{"formula": "BaSrSiO4", "sg": "P-3m1, no. 164", "xc": "HSE06", "calculated band-gap energy [eV]": 6.00}
{"formula": "HfSe2S", "sg": "P21/m, no. 11", "xc": "optB86b-vdW", "vacuum-level shift from one side of a freestanding layer to the other [eV]": 0.00}
{"formula": "Ba2Ir3O8", "sg": "C2/m, no. 12", "xc": "r²SCAN", "rigidity modulus [GPa]": 34, "E-modulus [GPa]": 94}
{"formula": "rock-salt MnO", "sg": "Fm-3m", "xc": "the RPA on the spins' coupling (on r²SCAN+U's orbitals)", "RPA energy gain of ferromagnetic over antiparallel alignment [meV per magnetic atom]": -69}